Calculated properties

SevenNet-0 (machine-learned potential) predicts that a Ti3MoRh2(110) slab (space group No. 123) (film thickness 8.8 Å) has an E_surf of 1.6 J m⁻².